Simulation summary

Sc3CNCl2 [R3m] by r²SCAN+rVV10 → volume 15.9 Å3/atom